Computed values

Task: estimate the DFT (r2SCAN) result for V4Pd (No. 69).
Answer: formation energy from the elements -0.10 eV atom⁻¹

Task: estimate the hybrid DFT (HSE06) result for lutetium oxyorthosilicate (Lu2SiO5) (No. 14).
Answer: formation energy from the elements -3.46 eV atom⁻¹

Task: estimate the DFT-PBEsol result for ordered Cd0.8Hg0.2Te (No. 8).
Answer: formation energy from the elements -0.33 eV atom⁻¹

Task: estimate the PET-OMAD-S (machine-learned potential) result for KRhTe2 (No. 164).
Answer: formation energy from the elements -0.59 eV atom⁻¹

Task: estimate the DFT (r2SCAN) result for YAuO2 (No. 194).
Answer: formation energy from the elements -2.50 eV atom⁻¹

Q: What does DFT-PBEsol give for Fe4NiAl5 (No. 123)?
A: The formation energy from the elements is -0.43 eV atom⁻¹.

Q: What does SevenNet-l3i5 (machine-learned potential) give for Ba2Sn2S3O3 (No. 69)?
A: The formation energy from the elements is -1.42 eV atom⁻¹.

Q: What does SevenNet-l3i5 (machine-learned potential) give for Ba2Ti13O22 (Cmce)?
A: The formation energy from the elements is -2.95 eV atom⁻¹.

Q: What does r2SCAN+SOC give for a nanosheet of Mo3S5Te (No. 8) (1 ML) (remark: doubtful: it includes the strain energy of another functional's geometry)?
A: The formation energy from the elements is -0.84 eV atom⁻¹.

Q: What does hybrid DFT (HSE06) give for a nanosheet of In2SiS3 (No. 2) (1 ML) (remark: doubtful: it includes the strain energy of another functional's geometry)?
A: The formation energy from the elements is -0.52 eV atom⁻¹.

Task: estimate the optPBE-vdW result for Ag8Sb (No. 139) (remark: doubtful: it includes the strain energy of another functional's geometry).
Answer: formation energy from the elements 0.04 eV atom⁻¹

Task: estimate the DFT-PBEsol result for Gd6MoO12 (No. 148).
Answer: formation energy from the elements -3.28 eV atom⁻¹

Q: What does MACE-MPA-0 (machine-learned potential) give for MgPdGa (Pnma) (remark: doubtful: it relaxed to a cell whose proportions differ from the given one's by over 8%)?
A: The formation energy from the elements is -0.61 eV atom⁻¹.

Task: estimate the r2SCAN+rVV10 result for MoWSi6C8 (No. 38) (remark: doubtful: it includes the strain energy of another functional's geometry).
Answer: formation energy from the elements 0.17 eV atom⁻¹

Q: What does SOGGA give for Ba2Ru7O18 (No. 2) (remark: doubtful: it includes the strain energy of another functional's geometry)?
A: The formation energy from the elements is -1.38 eV atom⁻¹.

Task: estimate the r2SCAN+SOC result for RhAl8 (No. 139).
Answer: formation energy from the elements -0.23 eV atom⁻¹

Q: What does hybrid DFT (HSE06) give for MgAg2SiTe4 (I-42m) (remark: doubtful: it includes the strain energy of another functional's geometry)?
A: The formation energy from the elements is -0.38 eV atom⁻¹.

Task: estimate the DFT (r2SCAN) result for In5GaP2Sb4 (No. 8).
Answer: formation energy from the elements -0.24 eV atom⁻¹

Q: What does hybrid DFT (HSE06) give for Ni8Ga2Sb (No. 12) (remark: doubtful: it includes the strain energy of another functional's geometry)?
A: The formation energy from the elements is -0.20 eV atom⁻¹.

Q: What does DFT-PBEsol give for MgCd2ZnS3Te (No. 6)?
A: The formation energy from the elements is -0.77 eV atom⁻¹.

Q: What does hybrid DFT (HSE06) give for ScHfAu4 (No. 123) (remark: doubtful: it includes the strain energy of another functional's geometry)?
A: The formation energy from the elements is -0.76 eV atom⁻¹.

Task: estimate the AM05 result for LiB6C (Amm2) (remark: doubtful: it includes the strain energy of another functional's geometry).
Answer: formation energy from the elements -0.23 eV atom⁻¹

Task: estimate the DFT-PBEsol result for MgLa3Al2 (P4/mmm).
Answer: formation energy from the elements -0.26 eV atom⁻¹

Q: What does MACE-MPA-0 (machine-learned potential) give for Zn7S3Se4 (No. 44)?
A: The formation energy from the elements is -0.75 eV atom⁻¹.

Q: What does DFT (r2SCAN) give for Mg2Sc2Ag3Zn (No. 115)?
A: The formation energy from the elements is -0.29 eV atom⁻¹.

Task: estimate the hybrid DFT (HSE06) result for ordered Sr2Al2.5Ga0.5 (No. 38).
Answer: formation energy from the elements -0.27 eV atom⁻¹

In experiments on PbSe (Fm-3m), the formation enthalpy is -99.5 kJ/mol (298.15 K, recalculated from 473-573 K data, electrochemical cell).
Task: estimate the PET-OMAD-S (machine-learned potential) result for PbSe (P63/mmc).
Answer: formation energy from the elements -0.49 eV atom⁻¹

Q: What does hybrid DFT (HSE06) give for Ag2AlGaSSe3 (P1)?
A: The formation energy from the elements is -0.70 eV atom⁻¹.

Task: estimate the hybrid DFT (HSE06) result for HfZr2NbN4 (No. 160) (remark: doubtful: it includes the strain energy of another functional's geometry).
Answer: formation energy from the elements -1.63 eV atom⁻¹

Q: What does MACE-MPA-0 (machine-learned potential) give for a nanosheet of NiTa2S6 (No. 12) (1 ML) (remark: doubtful: it includes the strain energy of another functional's geometry)?
A: The formation energy from the elements is -0.83 eV atom⁻¹.

Task: estimate the vdW-DF3-opt2 result for Ga7N2P5 (I-4m2).
Answer: formation energy from the elements -0.30 eV atom⁻¹

Q: What does PET-OMAD-S (machine-learned potential) give for Cd2HgS3 (No. 156)?
A: The formation energy from the elements is -0.48 eV atom⁻¹.